Q: What does HSE06 on r2SCAN geometries give for an O atom (bonded to 3 In and 1 Zn at 2.08 to 2.27 Å) in low-density amorphous InGaZnO$_{4}$ (5.24 g/cm³) (defect-free, quenched sample 6) (remark: such values missed their lab check; a learned potential made the glass)?
A: The oxygen-17 quadrupolar coupling C_Q is -2.24 MHz.